formula & space group & system & measured & theory & result \\
\hline
MgCdSb4SiBr8 & Cm & - & - & r2SCAN+rVV10 & E_f -0.81 eV per atom \\
GaInIrNiAc & P4/nmm & - & - & DFT-r2SCAN & ρ_calc 10.84 g/cm³; E_compound − E_competing phases 9 meV per atom; cohesive energy 4.71 eV per atom; density of states at the Fermi energy 0.50 per eV per atom \\
Bi2Sc4N3 & P-3m1 & - & - & DFT-r2SCAN & ρ_calc 6.85 g/cm³; E_compound − E_competing phases 72 meV per atom; cohesive energy 5.46 eV per atom; density of states at the Fermi energy 0.17 per eV per atom \\
Zr2YN5 & P4/mmm & - & - & DFT-r2SCAN & ρ_calc 5.15 g/cm³; E_compound − E_competing phases 271 meV per atom; cohesive energy 6.24 eV per atom; density of states at the Fermi energy 0.35 per eV per atom \\
WONH & P3m1 & (11-20) surface plane & - & r2SCAN+rVV10 & γ_surf 3.03 J/m² \\
SnZn19CuGe19N40 & P1 & - & - & DFT-r2SCAN & E_f -0.29 eV per atom \\
anti-bixbyite zinc nitride & - & interstitial hydrogen (H(i)) & - & the study of a defect (r2SCAN, against HSE06's band edges) & defect formation energy at mid-gap under the most favorable growth conditions -0.14 eV \\
silicon carbide & P3m1 & - & SiC (3C, F-43m): smallest direct gap 6.0 eV (298 K) & DFT-HSE06 & calculated lowest direct bandgap 3.52 eV \\
TaMgAs2 & P63/mmc & - & - & DFT-r2SCAN & calculated band-gap energy 0.00 eV \\
Ru2O2F5 & P-1 & - & - & DFT-HSE06 & calculated band-gap energy 1.21 eV \\
CuSr2O2Cl & R-3m & - & - & the study of doping limits (r2SCAN, against HSE06's band edges) & Fermi-level limit for hole doping, measured upward from the top of the valence band 0.46 eV; E_CBM − E_pin for n-type doping 1.27 eV \\
LiBiOTe & P4/nmm & elements: Bi and Te & - & DFT-HSE06 & energy cost of the most favourable interchange of one bismuth atom and one tellurium atom 3.15 eV \\
Tl5Ti12C8 & R3m & - & - & DFT-r2SCAN & E_f -0.75 eV per atom \\
Hg3SeS2 & Cc & - & - & r2SCAN+rVV10 & average volume per atom 26.7 Å^3/atom \\
Zn3Pt2Ni2Ge & P4/mmm & (103) surface plane, spin polarisation off & - & DFT-r2SCAN & γ_surf 1.32 J/m² \\
Zn2Mg4As2Te3 & I-4m2 & - & - & r2SCAN+rVV10 & shear modulus 16 GPa; Young's modulus E 44 GPa \\
InPtCaLi & Cmc21 & - & - & DFT-r2SCAN & ρ_calc 6.81 g/cm³; cohesive energy 3.67 eV per atom; density of states at the Fermi energy 0.504 per eV per atom \\
cubic lead titanate & - & - & PbTiO3 (tetragonal, P4mm): density 7.95 g/cm³ (single crystal, 293 K) & DFT-r2SCAN & ρ_calc 8.26 g/cm³; cohesive energy 5.72 eV per atom \\
Bi2Ca9Te6 & P21/c & - & - & DFT-HSE06 & calculated band-gap energy 1.62 eV \\
Al9Ir3Sc2 & C2/c & - & - & DFT-r2SCAN & root-mean-square band velocity at EF 4.54 10⁵ m/s; Drude plasma frequency for E ∥ a 3.68 eV; plasma frequency for light polarized along b 3.81 eV; unscreened plasma frequency along c 2.58 eV \\
GeNb2O7 & C2 & - & - & DFT-r2SCAN & shear modulus 69 GPa; Young's modulus E 171 GPa \\
RbNbSe2 & P63/mmc & - & - & r2SCAN+rVV10 & average volume per atom 23.7 Å^3/atom \\
Mn3Ge2O10 & C2/m & - & - & DFT-r2SCAN & ρ_calc 4.25 g/cm³; cohesive energy 4.94 eV per atom \\
CsKWS4 & Pnma & (001) surface, against: water & - & band alignment (HSE06, as a correction to r2SCAN+rVV10) & HSE06 driving force for photocatalytic H₂ evolution at pH 7 1.04 eV; VBM offset below the O₂/H₂O redox level at pH 7 (HSE06) 0.42 eV; min(HER margin, OER margin) at pH = 7 (HSE06, most stable surface) 0.42 eV \\
Tb2TeS2 & Immm & - & - & DFT-r2SCAN & shear modulus 24 GPa; Young's modulus E 63 GPa \\
Na2SbAsTe4 & P2/m & - & - & DFT-HSE06 & calculated band-gap energy 0.86 eV \\
N3H12Zn5In2F15 & C2 & (11-3) surface plane & - & DFT-r2SCAN & γ_surf 0.41 J/m² \\
CaMgCl4 & I41/a & - & - & r2SCAN+rVV10 & bulk elastic modulus 42 GPa \\
SnZnCu2Te2Se2 & C2 & - & - & r2SCAN+rVV10 & E_f -0.34 eV per atom \\
ZrCu2Rb2Te4 & C222 & - & - & DFT-HSE06 & calculated band-gap energy 1.84 eV \\
ZrHf2YN5 & Cmcm & - & - & r2SCANh & average volume per atom 12.6 Å^3/atom \\
Y2Ge3O9 & P63/m & - & - & DFT-HSE06 & calculated band-gap energy 5.36 eV \\